| Formula | Symmetry | System | Method | Remark | Result |
|---|---|---|---|---|---|
| K2CuBiBr6 | Fm-3m | - | GLLB-SC | - | hole mass (harmonic mean over directions) 0.472 m_e |
| SnGeSi2O8 | Pmmm, No. 47 | - | DFT (PBE) | - | hole mass (harmonic mean over directions) 1.542 m_e; shear modulus (Hill average) 129.4 GPa; Young's modulus (Hill average) 324.6 GPa |
| In3ScY2N6 | C2, No. 5 | - | DFT (r2SCAN) | doubtful | hole mass (harmonic mean over directions) 0.755 m_e |
| ZnCd2MgTe4 | P3m1, No. 156 | - | DFT (PBEsol) | - | hole mass (harmonic mean over directions) 0.228 m_e; shear modulus (Hill average) 14.26 GPa; Young's modulus (Hill average) 38.36 GPa; elastic constant C11 60.63 GPa; elastic constant C12 33.05 GPa |
| AlInCu2O4 | C2/m, No. 12 | - | AM05+U | doubtful | hole mass (harmonic mean over directions) 2.181 m_e |
| Cd2Zn3Se4Te | Imm2 | - | r2SCAN+D4 | doubtful | hole mass (harmonic mean over directions) 0.296 m_e |
| Ba2TiPbO6 | Amm2 | - | LDA+U | doubtful | hole mass (harmonic mean over directions) 0.565 m_e |
| SnSi3Ge4 | P-43m, No. 215 | - | DFT (PBEsol) | doubtful: the gap is so narrow that the bands may be inverted | hole mass (harmonic mean over directions) 0.107 m_e |
| alpha-B6O | - | -4.5% axial strain along [0001] at fixed cross-section | DFT (PBEsol) | doubtful | hole mass (harmonic mean over directions) 0.500 m_e |
| InS | - | two-dimensional (2D) nanosheet | PBE+SOC | - | hole mass (harmonic mean over directions) 3.464 m_e |
| B4N3P | Cm | +1.5% biaxial strain in the (001) plane | DFT (PBE) | - | hole mass (harmonic mean over directions) 0.381 m_e; energy relative to the unstrained cell 6.477 meV/atom; mean in-plane stress, positive in tension 9.102 GPa |
| α-Mg2SiO4 | - | - | DFT (r2SCAN) | - | hole mass (harmonic mean over directions) 2.144 m_e |
| MgO | P63mc | - | DFT (PBE) | - | hole mass (harmonic mean over directions) 1.066 m_e |
| Zr2SnHfBa4O12 | P4/mmm, No. 123 | - | DFT (PBEsol) | doubtful | hole mass (harmonic mean over directions) 1.169 m_e |
| Hf3Si3N8 | P-6, No. 174 | - | DFT (PBE) | - | hole mass (harmonic mean over directions) 3.613 m_e |
| Mg8S4Se3Te | P3m1, No. 156 | - | DFT (r2SCAN) | - | hole mass (harmonic mean over directions) 0.491 m_e |
| TiZrO4 | Cmmm, No. 65 | -2% biaxial strain parallel to (001) | DFT (PBEsol) | - | hole mass (harmonic mean over directions) 1.831 m_e |
| In2SeS | - | sheet | DFT (LDA) | doubtful | hole mass (harmonic mean over directions) 4.015 m_e |
| hexagonal GaInO3 | - | under biaxial strain of +2% in the (0001) plane, other dimensions fixed | mBJ | - | hole mass (harmonic mean over directions) 1.899 m_e |
| NbLi2AsO6 | R3, No. 146 | - | mBJ | doubtful | hole mass (harmonic mean over directions) 3.663 m_e |
| InBN2 | Pmma | - | DFT (LDA) | doubtful | hole mass (harmonic mean over directions) 0.728 m_e |
| BiAgCs2F6 | Fm-3m, No. 225 | - | SCAN | - | hole mass (harmonic mean over directions) 0.758 m_e |
| Ti2SrPbO6 | P4/mmm, No. 123 | using the PbCaTi2O6 cell parameters | mBJ | - | hole mass (harmonic mean over directions) 0.579 m_e |
| SnS | - | two-dimensional (2D) nanosheet | DFT (PBE) | - | hole mass (harmonic mean over directions) 0.246 m_e; mean in-plane Young's modulus of the sheet 24.79 N/m |
| Al2B3N3P2 | Cm, No. 8 | external pressure of 10 GPa | DFT (PBE) | - | hole mass (harmonic mean over directions) 0.442 m_e |
| TiAlPbLaO6 | P4/nmm, No. 129 | - | AM05 | - | hole mass (harmonic mean over directions) 0.957 m_e |
| Pb4Se3Te | P4mm, No. 99 | - | rev-vdW-DF2 | - | hole mass (harmonic mean over directions) 0.262 m_e |
| GaLa2BO6 | Fm-3m, No. 225 | - | DFT (LDA) | doubtful | hole mass (harmonic mean over directions) 0.970 m_e |
| In4BP5 | Cm, No. 8 | under biaxial strain of +2% in the (001) plane, other dimensions fixed | DFT (r2SCAN) | - | hole mass (harmonic mean over directions) 0.154 m_e; energy relative to the unstrained cell 8.901 meV/atom; mean in-plane stress, positive in tension 3.171 GPa |
| Ge2HfTiO6 | Pmm2, No. 25 | - | RPBE | doubtful | hole mass (harmonic mean over directions) 0.690 m_e |
| ZnGeO2 | Cmc21, No. 36 | - | DFT (LDA) | - | hole mass (harmonic mean over directions) 0.682 m_e |
| Li4Cl3Br | C2/m, No. 12 | +2.4% biaxial strain parallel to (010) | DFT (r2SCAN) | doubtful | hole mass (harmonic mean over directions) 1.013 m_e |